Computed values

| formula | case | method | remark | Ru 3d5/2 relative binding energy (substrate line set to zero) [eV] |
|---|---|---|---|---|
| RuAl(110) (clean surface) | Ru atom (in C10H9Ru; bonded to 8 C, and to 2 Al and 2 Ru of the surface) of reacted RuCp2 (split into C10H9Ru (on Al and Ru) and H (on Ru)), 1.00 nm⁻² coverage | RPBE ΔSCF on r2SCAN+rVV10 geometries | its lab check passed, but had no case like this; other products may be lower; less sure for a transition metal in a compound | 1.34 |